Simulation summary

Crystal & Symmetry & Theory & Result \\
\hline
full-Heusler SnHfNi$_{2}$ & - & r²SCAN & mean Bader charge on nickel atoms -0.72 e; mean Bader charge on hafnium atoms 1.53 e; mean Bader charge on tin atoms -0.09 e \\
Y$_{6}$SiTe$_{3}$S$_{2}$ & #12 & r2SCAN+rVV10 & imaginary part of the dielectric constant due to interband transitions at 3 eV 6.4; imaginary part of the dielectric constant due to interband transitions at 5 eV 8.2 \\
CrW$_{3}$P$_{8}$ & #8 & r²SCAN & W 5d partial density of states at the Fermi level per eV per W atom 0.29; Cr 3d partial density of states at the Fermi level per eV per Cr atom 0.46; P 3p partial density of states at the Fermi level per eV per P atom 0.075 \\
HgAsP & #8 & HSE & computed electronic band gap 0.00 eV \\
TlRuS$_{2}$O$_{8}$ & #12 & r²SCAN & energy above the ground-state hull 7 meV atom⁻¹; cohesive energy of the solid 4.38 eV/atom; ρ$_{calc}$ 4.79 g/cm3; ΔE$_{f}$ with SOC -1.279 eV/atom \\
Al$_{3}$AgK$_{2}$F$_{12}$ & #166 & r2SCAN shifted to the HSE06 gap & lowest photon energy with direct absorption coefficient α$_{dir}$ ≥ 1 μm⁻¹ 8.19 eV; computed onset energy in excess of the band gap E$_{g}$ 2.49 eV; lowest photon energy with direct absorption coefficient α$_{dir}$ ≥ 10 μm⁻¹ 9.07 eV; direct optical absorption coefficient α at λ = 589 nm 0.00 per μm; maximum theoretical PV efficiency for a 0.5-micrometer-thick absorber (direct absorption only) 0.0 % \\
Co3PtAl4 & P4/mmm & r²SCAN & reflectance at a wavelength of 450 nm 39 %; reflectance at a wavelength of 550 nm 44 %; reflectance at a wavelength of 633 nm 45 %; reflectance at a wavelength of 650 nm 45 % \\
rocksalt SnP & #225 & r²SCAN & Sn 5s partial density of states at the Fermi level per eV per Sn atom 0.14; Sn 5p partial density of states at the Fermi level per eV per Sn atom 0.18; P 3p partial density of states at the Fermi level per eV per P atom 0.24 \\